Calculated properties

compound & case & theory & remark & result \\
\hline
Mo in place of one Si atom 0.4 Å below the Si-terminated NbSi2(10-12) surface & - & RPBE on rescaled rev-vdW-DF2 geometries & the same calculation in rev-vdW-DF2 missed its lab check on pure metals & E_sub (Mo replacing Si, solid Mo and Si as references) 2.07 eV; E_seg (vs. equivalent site 4.1 Å deep, negative when this site is preferred) -0.08 eV \\
Hf-substituted W(100) (one host atom replaced in the top layer) & - & r2SCAN+rVV10 on rescaled rev-vdW-DF2 geometries & the same calculation in rev-vdW-DF2 missed its lab check on pure metals & E_sub (Hf replacing W, solid Hf and W as references) -1.57 eV; E_seg (vs. equivalent site 4.6 Å deep, negative when this site is preferred) -1.77 eV \\
copper incorporated at one Si lattice site 1.5 Å beneath the CoSi₂(111) surface (Si-terminated) & Cu does not stay on-site when relaxed & BEEF-vdW on rescaled rev-vdW-DF2 geometries & the same calculation in rev-vdW-DF2 missed its lab check on pure metals; the thin clean slab is slightly more stable with its upper planes slid & E_sub (Cu replacing Si, solid Cu and Si as references) 1.01 eV; E_seg (vs. equivalent site 6.1 Å deep, negative when this site is preferred) -0.23 eV \\
one bromine atom incorporated in delta-phase Ni₂Si at the silicon lattice site 0.6 Å below the (100) surface terminated by nickel & axis convention b < a < c, Br relaxes away from the substitutional site & RPBE on rescaled rev-vdW-DF2 geometries & the same calculation in rev-vdW-DF2 missed its lab check on pure metals; the clean slab may be magnetic & substitution energy of Br for Si (Br referenced to gas-phase HBr minus ½ H₂, Si to solid Si) 0.67 eV \\
single C_Al defect in the first atomic layer of RuAl(110) (Al/Ru termination) & C does not stay on-site when relaxed & RPBE on rescaled rev-vdW-DF2 geometries & the same calculation in rev-vdW-DF2 missed its lab check on pure metals & E_sub (C from CH₄(g) − 2 H₂(g), Al to Al(s)) 3.93 eV; E_seg (vs. equivalent site 4.2 Å deep, negative when this site is preferred) -1.12 eV \\
single silver solute atom on a substitutional site 4.4 Å below the (110) surface of molybdenum & - & rev-vdW-DF2 & this method missed its lab check on pure metals & E_sub (Ag replacing Mo, solid Ag and Mo as references) 1.85 eV \\
single nickel solute atom on a substitutional site 1.2 Å below the (110) surface of copper & - & BEEF-vdW on rescaled rev-vdW-DF2 geometries & the same calculation in rev-vdW-DF2 missed its lab check on pure metals & substitution energy relative to bulk Cu and ferromagnetic bulk Ni 0.04 eV; E_seg (vs. equivalent site 3.7 Å deep, negative when this site is preferred) 0.08 eV \\
copper incorporated substitutionally at one site in the highest atomic plane of the stepped rhodium (211) surface & - & BEEF-vdW on rescaled rev-vdW-DF2 geometries & the same calculation in rev-vdW-DF2 missed its lab check on pure metals & E_sub (Cu replacing Rh, solid Cu and Rh as references) -0.35 eV; E_seg (vs. equivalent site 4.5 Å deep, negative when this site is preferred) -0.71 eV \\
N in place of one Ti atom 4.6 Å below the Si/Ti-terminated C54-TiSi2(131) surface & axes a < b < c, N relaxes off the site & r2SCAN+rVV10 on rescaled rev-vdW-DF2 geometries & the same calculation in rev-vdW-DF2 missed its lab check on pure metals & substitutional incorporation energy (N source: gaseous NH₃ minus 3/2 H₂, Ti sink: crystalline Ti) 4.54 eV \\
substitutional Zn at a lattice site 0.7 Å below the stepped Ir(211) surface & - & BEEF-vdW on rescaled rev-vdW-DF2 geometries & the same calculation in rev-vdW-DF2 missed its lab check on pure metals & E_sub (Zn replacing Ir, solid Zn and Ir as references) -0.90 eV; E_seg (vs. equivalent site 4.6 Å deep, negative when this site is preferred) -0.98 eV \\
single Ti-for-Ni substitution 0.3 Å under the mixed Ni–Si termination of NiSi(111) & axis convention b < a < c, Ti relaxes away from the substitutional site & r2SCAN+rVV10 on rescaled rev-vdW-DF2 geometries & the same calculation in rev-vdW-DF2 missed its lab check on pure metals & formation energy of substitutional Ti on the Ni site, referenced to solid Ti and ferromagnetic solid Ni 0.23 eV; E_seg (vs. equivalent site 4.0 Å deep, negative when this site is preferred) -1.05 eV \\
Al on Ta's site in amorphous Ta36Si14N50 & mean over sites & PBEsol on r2SCAN geometries & not checked against measurements; a learned potential made the glass; only 1 site gave a value & substitutional defect formation energy (bulk Al and bulk Ta reservoirs) 0.06 eV \\
Pd_Mo in MoSi₂(112) (tetragonal, Si-terminated, site depth 1.1 Å) & - & rev-vdW-DF2 & this method missed its lab check on pure metals; metastable, as a structure with a displaced host atom lies lower & E_sub (Pd replacing Mo, solid Pd and Mo as references) 0.72 eV; E_seg (vs. equivalent site 5.0 Å deep, negative when this site is preferred) -0.91 eV \\
O in place of one Si atom in the top plane of the Si-terminated MnP-type RhSi(011) surface & axes b < a < c, O relaxes off the site & RPBE on rescaled rev-vdW-DF2 geometries & the same calculation in rev-vdW-DF2 missed its lab check on pure metals & substitution energy ΔE_sub (O reservoir: H₂O gas minus H₂, Si reservoir: solid Si) 2.48 eV; E_seg (vs. equivalent site 4.2 Å deep, negative when this site is preferred) -1.62 eV \\
N-substituted Ta(110) (one host atom replaced in the top layer) & N does not stay on-site when relaxed & r2SCAN+rVV10 on rescaled rev-vdW-DF2 geometries & the same calculation in rev-vdW-DF2 missed its lab check on pure metals & substitutional incorporation energy (N source: gaseous NH₃ minus 3/2 H₂, Ta sink: crystalline Ta) -0.71 eV; E_seg (vs. equivalent site 4.6 Å deep, negative when this site is preferred) -1.43 eV \\
single In-for-Al substitution 2.5 Å under the mixed Al–Sc termination of Al₃Sc(111) & - & r2SCAN+rVV10 on rescaled rev-vdW-DF2 geometries & the same calculation in rev-vdW-DF2 missed its lab check on pure metals & substitutional incorporation energy (In source: gaseous InH₃ minus 3/2 H₂, Al sink: crystalline Al) -1.75 eV; E_seg (vs. equivalent site 4.9 Å deep, negative when this site is preferred) -0.03 eV \\
magnesium incorporated at one Si lattice site 4.5 Å beneath the IrSi(011) surface (Si-terminated) & lattice constants ordered b < a < c & BEEF-vdW on rescaled rev-vdW-DF2 geometries & the same calculation in rev-vdW-DF2 missed its lab check on pure metals; a whole plane shifted sideways, so it may depend on the slab's size & E_sub (Mg replacing Si, solid Mg and Si as references) 1.64 eV \\
single silicon solute atom on a substitutional site 4.2 Å below the (0001) surface of ruthenium & - & r2SCAN+rVV10 on rescaled rev-vdW-DF2 geometries & the same calculation in rev-vdW-DF2 missed its lab check on pure metals & E_sub (Si replacing Ru, solid Si and Ru as references) -0.35 eV \\
single arsenic solute atom on a substitutional site 4.5 Å below the (0001) surface of titanium & - & r2SCAN+rVV10 on rescaled rev-vdW-DF2 geometries & the same calculation in rev-vdW-DF2 missed its lab check on pure metals; magnetic, but relaxed without spin & substitutional incorporation energy (As source: gaseous AsH₃ minus 3/2 H₂, Ti sink: crystalline Ti) -2.65 eV \\
F in place of one Si atom 1.9 Å below the Si-terminated TaSi2(10-12) surface & F relaxes off the site & BEEF-vdW on rescaled rev-vdW-DF2 geometries & the same calculation in rev-vdW-DF2 missed its lab check on pure metals & substitution energy of F for Si (F referenced to gas-phase HF minus ½ H₂, Si to solid Si) 1.65 eV; E_seg (vs. equivalent site 4.2 Å deep, negative when this site is preferred) -1.53 eV \\
I in place of one Pd atom 3.9 Å below the Pd(100) surface & - & RPBE on rescaled rev-vdW-DF2 geometries & the same calculation in rev-vdW-DF2 missed its lab check on pure metals & substitution energy of I for Pd (I referenced to gas-phase HI minus ½ H₂, Pd to solid Pd) 0.73 eV \\
Sn in place of one Si atom 4.6 Å below the Si-terminated NiSi2(111) surface & - & r2SCAN+rVV10 on rescaled rev-vdW-DF2 geometries & the same calculation in rev-vdW-DF2 missed its lab check on pure metals & substitution energy referenced to solid α-Sn and solid Si 1.40 eV \\
single nickel solute atom on a substitutional site 4.7 Å below the (111) surface of aluminum & - & rev-vdW-DF2 & this method missed its lab check on pure metals & substitution energy relative to bulk Al and ferromagnetic bulk Ni -0.71 eV \\
Ta_Al in CuAl₂(001) (θ phase, Al termination, depth 4.7 Å) & - & r2SCAN+rVV10 on rescaled rev-vdW-DF2 geometries & the same calculation in rev-vdW-DF2 missed its lab check on pure metals & E_sub (Ta replacing Al, solid Ta and Al as references) 0.36 eV \\